When gaseous BH3(OMe2)⁺ (doublet, cation of: (dimethyl ether)trihydridoboron) is calculated with ωB97X-D3(BJ), the ∠(H–B–O)_max is 117 °.
We ran rev-vdW-DF2 on r2SCAN+rVV10 geometries on one CH4 molecule in compacted SiO2 glass (lowest-energy solute site in one amorphous cell, centred 2.91 Å from the nearest atom of the solute-free host, minimum solute–host separation r(H–O) = 2.46 Å) (remark: not checked against measurements; the glass is a bond-switching model) and found that its solution energy E_sol (gas-phase reference, negative = bound) is -0.03 eV.
When the gas-phase reaction GeH3(NHtBu) → GeH2 + tBuNH2 is calculated with transition-state theory on CCSD(T)//PBE0-D3(BJ) (remark: not checked against measurements), the base-10 logarithm of the high-pressure limiting rate constant (in s⁻¹) at 200 °C is -11.7, the base-10 logarithm of the high-pressure limiting rate constant (in s⁻¹) at 300 °C is -7.3 and the base-10 logarithm of the high-pressure limiting rate constant (in s⁻¹) at 400 °C is -4.2.
When a parallel PtSe2 (top)/HfS2 (bottom) bilayer along the AbC AbC → AbC BcA sliding path (stacking order: bottom → top, anions: uppercase, in-plane lattices: strained to match) is calculated with optB86b-vdW (remark: not checked against measurements; sensitive to the choice of valence shells), the interlayer binding energy (in AbC AbC stacking) is 21.89 meV/Å², the sliding barrier (out of AbC AbC stacking) is 25.28 meV per unit cell, the sliding barrier per area (out of AbC AbC stacking) is 2.180 meV/Å², the sliding barrier (out of AbC BcA stacking) is 8.23 meV per unit cell and the peak interlayer shear stress (out of AbC AbC stacking) is 467 MPa.
When SiF3I on the Mo/Si-terminated (110) surface of tetragonal MoSi2 is calculated with rev-vdW-DF2, the shortest I–Mo bond length between adsorbate and surface is 2.89 Å, the internal F-Si bond length of the adsorbate is 1.58 Å and the internal Si-I bond length of the adsorbate is 2.46 Å.
When the gas-phase reaction AuMe3(PF3) → AuMe3 + PF3 is calculated with a collision-limit estimate on r2SCAN-D4//PBE0-D3(BJ) (remark: not checked against measurements), the log10 k_∞ (s⁻¹), upper bound, 200 °C is 4.9, the log10 k_∞ (s⁻¹), upper bound, 300 °C is 7.2 and the log10 k_∞ (s⁻¹), upper bound, 400 °C is 8.8.
We ran r2SCAN meta-GGA on a Zn atom (bonded to 4 O; to 5 O without the defect; 3.83 Å from the defect) at an O vacancy holding one H (charge +1; as H on metal; the missing O was bonded to 1 In and 4 Zn; nearest metals Zn at 1.8 Å, Zn at 2.2 Å, In at 2.2 Å, Zn at 2.6 Å and Zn at 2.7 Å) in a-In-Zn-O (cation ratio In:Zn = 1:5) (remark: such values missed their lab check; a learned potential made the glass) and found that its ⁶⁷Zn C_Q is -18.4 MHz and its electric field gradient asymmetry parameter is 0.77.
We ran r2SCAN+rVV10 on one Ir adatom on the Ru(0001) surface biaxially compressed by 1.5% (remark: this method missed its lab check on metal adatoms) and found that its atomic adsorption energy with respect to the isolated atom (negative means binding) is -5.981 eV.